Simulation summary

In-Zn-O in the amorphous phase (In:Zn at. ratio 1:2), O atom (bonded to 1 In and 3 Zn; 3.65 Å from the defect) at interstitial H (charge -1; as a hydroxyl; nearest metals Zn at 2.5 Å, Zn at 2.5 Å, In at 2.7 Å, In at 2.9 Å and Zn at 3.0 Å) by LAK on r2SCAN geometries (remark: such values missed their lab check; a learned potential made the glass; it may ionize in a larger cell; metals trap two of the electrons, and in HSE06 such forms are almost never as stable as charge +1; includes a lasting rearrangement of the glass; the sign means little, as η is near 1) => quadrupole coupling C_Q of ¹⁷O 1.50 MHz
Ga-Zn-O in the amorphous phase (Ga:Zn at. ratio 1:2), O atom (bonded to 4 Zn; 3.60 Å from the defect) at interstitial H (charge +1; as a hydroxyl; nearest metals Zn at 2.3 Å, Zn at 2.4 Å, Ga at 2.5 Å, Zn at 2.5 Å and Zn at 2.5 Å) by r²SCAN (remark: such values missed their lab check; a learned potential made the glass) => quadrupole coupling C_Q of ¹⁷O 1.40 MHz, field-gradient asymmetry η 0.69
a-InGaZnO (In:Ga:Zn = 1:3:6), O atom (bonded to 1 Ga and 3 Zn; 2.96 Å from the defect) at interstitial H (charge -1; as H on metal; nearest metals Zn at 1.6 Å, Zn at 1.7 Å, Zn at 2.8 Å, Zn at 2.8 Å and Ga at 2.9 Å) by r²SCAN (remark: not checked against measurements; a learned potential made the glass; usually not the lowest form at this charge; includes a lasting rearrangement of the glass; without the cell's charged background, about 0.2 eV higher per unit of positive charge; with the core hole its sign may differ) => initial-state O 1s binding-energy shift (relative to its element's mean in the defect-free film) 0.46 eV, initial-state O 1s binding-energy shift (relative to the same atom without the defect) -0.28 eV
beta-Si3N4, interstitial H complexed with a N monovacancy, on the N site with 3 Si neighbours at a mean 1.74 Å, net spin 1 μB at charge -1 and 0 μB at charge -2, in a metastable form at charge -2 by DD-r2SCAN (remark: one charge is never the lowest (negative U); such values missed their lab check) => vertical emission energy if radiative (electron capture at charge -1) 1.10 eV, vertical photoionization energy (electron release from charge -2) 3.39 eV, vertical emission energy if radiative (hole capture at charge -2) 3.56 eV, vertical photoionization energy (hole release from charge -1) 5.85 eV
thermal atomic layer deposition of MoSi2 on the Si-terminated (10-11) surface of hexagonal MoSi2 using MoCl4 followed by Si2H6, doses: 10 Pa for 2 s then 100 Pa for 10 s, with 5 s purges by a mean-field microkinetic model on optB88-vdW//rev-vdW-DF2 (worse than guessing on published processes) (remark: this model missed its lab check; some by-products' volatility is assumed; saturation is unsure, as dense layers rebuild the surface; self-limited growth; the amount may depend on the film's assumed reach) => net Mo growth per cycle (300 °C) 14 atoms/nm², net Si growth per cycle (300 °C) 29 atoms/nm², net Mo growth per cycle (400 °C) 15 atoms/nm², net Si growth per cycle (400 °C) 30 atoms/nm²
N2H4* decomposition to NH2NH* + H* over Ir(211) in the presence of coadsorbed ethylcyclopentadienyl (EtCp) at 1.6 nm⁻², 1.82 nm² cell by RPBE//rev-vdW-DF2 (remark: any barrier to entering the layer is left out) => energy of the transition state relative to the gas-phase reactant -0.05 eV
In-Ga-O in the amorphous phase (In:Ga at. ratio 1:5), H atom (of a hydroxyl; nearest O at 0.982 and 1.81 Å; its O has Ga at 1.95 Å (which has 4 O), In at 2.23 Å (6 O); H at 2.26 Å) at an O vacancy holding two H (charge +2; as one H on metal and a hydroxyl; the missing O was bonded to 1 In and 2 Ga; nearest metals Ga at 1.8 Å, Ga at 1.9 Å, In at 2.3 Å, Ga at 3.1 Å and Ga at 3.3 Å) by HSE06 on r2SCAN geometries (remark: such values missed their lab check, which had only other elements; a learned potential made the glass) => quadrupole coupling C_Q of ²H 0.238 MHz, field-gradient asymmetry η 0.08
tungsten substituted for titanium at the coherent interface between C54-phase TiSi2(001) and oxygen-terminated alpha-quartz SiO2(0001), one solute atom per 0.59 nm², matched at 1:1 surface cells, rotated by 0.1°, SiO2 strained by -2.9% and -3.4%, with a the shortest axis and c the longest by r²SCAN (remark: not checked against measurements; an idealized interface, with no sites tried inside the SiO2; the host has moments that may be an artifact; the conductor would break within itself first; the fracture surfaces are metastable; the bare oxygen-rich face may have a lower form) => free-surface segregation energy from a substitutional site in bulk TiSi2 (negative if bound) (solute on the TiSi2 fracture surface) 0.00 eV
a-In-Ga-O (In:Ga = 3:1) containing an O_i defect, at a site where it rests at charge 0 as a peroxide ion, with O bonded to In at 2.16 Å, In at 2.25 Å, In at 2.45 Å, and O bonded to Ga at 2.01 Å, In at 2.10 Å by HSE06 (remark: a learned potential made the glass; not checked against measurements, and a related check on crystals missed; a single hole may be bound too weakly; one site in one model; a lower form of another sort isn't counted) => transition level below conduction band (-1/-2) 1.40 eV, transition level above valence band (-1/-2) 0.83 eV
bare monoclinic HfO2(001), surface Hf atom (bonded to 5 O, and to Cl of the adsorbate; 0.9 Å below the adsorbate-free surface's top heavy atom; Hf-O 1.97 to 2.45 Å, Hf-adsorbate Cl 2.76 Å; one of 2 alike) beside reacted Si2Cl6 (split into Cl4Si2 (on O) and 2 × Cl (on Hf)), coverage 0.95 per nm² by r2SCAN ΔSCF on r2SCAN+rVV10 geometries (remark: its lab check passed, but had no case like this; the surface is metastable, as it has a lower form; its calibration, in a metal, may not carry over; other products may be lower; less sure for a transition metal in a compound) => core-level Hf 4f7/2 binding energy (from the vacuum level of the adsorbate-free surface, calibrated to one measured line) 21.81 eV
amorphous Ga-Zn oxide (Ga:Zn = 1:5), O atom (bonded to 4 Zn at 1.94 to 2.16 Å), defect-free, quenched sample 3 by r²SCAN (remark: such values missed their lab check; a learned potential made the glass) => quadrupole coupling C_Q of ¹⁷O 2.05 MHz, field-gradient asymmetry η 0.31
bixbyite In2O3 (Ia-3, no. 206), Ru replacing In, on the In site with 6 O neighbours at a mean 2.18 Å, net spin 2 μB at charge +1 and 1 μB at charge 0 by DD-r2SCAN (remark: the carrier changes its orbital on the way; a real capture probably passes through an excited state; such barriers missed their lab check, and real ones can be far lower) => classical capture barrier from the configuration-coordinate curves (electron capture at charge +1) 0.01 eV, Marcus capture barrier (electron capture at charge +1) 0.01 eV